{"compound": "hexagonal B4TiU", "space_group": "P6/mmm", "method": "r2SCAN", "remark": "the magnetic order is undecided", "total magnetic moment per atom [μ_B/atom]": 0.18}
{"compound": "monoclinic Ag2FeO3", "space_group": "C2/m", "method": "r2SCAN+U", "total magnetic moment per atom [μ_B/atom]": 0.00}